{"compound": "V_O complex with 2 N replacing 2 neighboring O, near the a-Al2O3/a-In3GaZn2O8 interface", "system": "in the amorphous In3GaZn2O8, 0.4 Å away from interface 1", "method": "HSE06 hybrid DFT", "remark": "one site in one model; a lower structure may be missing; involves a charge at which two N have bonded as N2 or its anion; includes a wider rearrangement of the stack; an unsure charge correction; not checked against measurements", "passivation reaction energy (negative if exothermic) exchanging atoms with N2 molecules and O2 molecules, Fermi level at mid-gap of amorphous In3GaZn2O8 [eV]": 6.12}
{"compound": "V_O complex with 2 N replacing 2 neighboring O, near the a-Al2O3/a-SiO2 interface", "system": "in the amorphous Al2O3, 0.6 Å away from interface 1", "method": "HISS", "remark": "one site in one model; a lower structure may be missing; includes a wider rearrangement of the stack; not checked against measurements", "passivation reaction energy (negative if exothermic) exchanging atoms with N2 molecules and O2 molecules, Fermi level at mid-gap of amorphous Al2O3 [eV]": 7.07}
{"compound": "V_O complex with 2 N replacing 2 neighboring O, near the a-HfO2/a-In3GaZn2O8 interface", "system": "in the amorphous HfO2, 0.1 Å away from interface 1", "method": "HISS", "remark": "one site in one model; a lower state of another sort isn't counted; a lower structure may be missing; involves a charge at which two N have bonded as N2 or its anion; the defect moves or rebonds away from this site; not checked against measurements", "passivation reaction energy (negative if exothermic) exchanging atoms with N2 molecules and O2 molecules, Fermi level at mid-gap of amorphous In3GaZn2O8 [eV]": 6.44}